Compound & System & Method & Remark & Shortest N(adsorbate)-Zr(surface) bond length [Å] & Largest change in C–N bond distance upon adsorption [Å] & Largest change in C–H bond distance upon adsorption [Å] \\
\hline
HNMe2 adsorbed on fluorinated monoclinic ZrO2(-111), with 18.0 F per nm² & non-dissociative adsorption, θ = 0.75 nm⁻² & r²SCAN+rVV10 & the surface is metastable, as it has a lower form; a bond of the surface opens & 2.50 & 0.032 & -0.010 \\